Calculated properties

[PBE+D3(BJ)] CdI2-type platinum diselenide, P_Se, 1 in 18: cell parameter a = 3.763 Å, c lattice constant = 4.791 Å, mean distance between the dopant and its 3 nearest neighbours = 2.415 Å, change in cell volume per atom = -1.147 %
[DFT (PBEsol)] (001) Nb5Te4 surface [I4/m, no. 87], 7.3 Å film: surface energy per unit area = 1.25 J m⁻²
[DFT-LDA] FePtNi [P3m1], (11-20) surface, 5.3 Å film: magnetic moment = 1.32 μB/atom
[DFT (PBE)] (100) LuOs2Si2 surface [I4/mmm, no. 139], 4.1 Å film (remark: doubtful: it includes the strain energy of another functional's geometry): surface energy per unit area = 2.34 J m⁻²